Calculated properties

PrNdZn2Sb2O2 (P4mm) was studied in r²SCAN, where its mean electron effective mass equals 0.19 m_e.

Ag3AsS3 (C2/c) was studied in r²SCAN, where its mean electron effective mass equals 1.50 m_e.

Within r²SCAN+rVV10, NaSH·H2O (#12) is found to have a mean electron effective mass of 0.45 m_e.

Within r²SCAN, NaAg2AcF8 (#97) is found to have a mean electron effective mass of 48.00 m_e.

C12H14MnN4O14 (P-1) was studied in r²SCAN+U+rVV10, where its mean electron effective mass equals 2.40 m_e.

C17H18N2O (P-1) was studied in r²SCAN+rVV10, where its mean electron effective mass equals 12.00 m_e.

Within r²SCAN+U, BiCoIrO6 (#102) is found to have a mean electron effective mass of 0.28 m_e.

ZrSeS (#186) was studied in r²SCAN+rVV10, where its mean electron effective mass equals 0.75 m_e.

Within r²SCAN, ScSnF7 (P21) is found to have a mean electron effective mass of 1.20 m_e.

KSnH3 (P21/m) was studied in r²SCAN, where its mean electron effective mass equals 0.74 m_e.

Within r²SCAN, AcHgIO6 (#149) is found to have a mean electron effective mass of 0.45 m_e.

Within r²SCAN+rVV10, C8H18Si2 (#14) is found to have a mean electron effective mass of 3.00 m_e.